Computed values

[DFT (r2SCAN)] Sr2(CN2)ICl in Cm: nearest neighbours (C–N) = 1.23 Å, nearest neighbours (Sr–N) = 2.57 Å, nearest neighbours (Sr–Cl) = 2.97 Å, nearest neighbours (Sr–I) = 3.34 Å
[DFT (r2SCAN)] intermetallic MgZrZn10 in Pmmm: elastic constant (C11) = 206 GPa, elastic constant (C12) = 55.3 GPa, elastic constant (C13) = 48.3 GPa, elastic constant (C22) = 163 GPa, elastic constant (C23) = 60.3 GPa, elastic constant (C33) = 160 GPa
[DFT (r2SCAN)] LaRh3Ge2 (lanthanum rhodium germanide) in P6/mmm: interband ε2 (3 eV) = 12, interband ε2 (5 eV) = 8.0
[DFT (r2SCAN)] intermetallic TiCuAuAl in F-43m: volume = 15.0 Å³/atom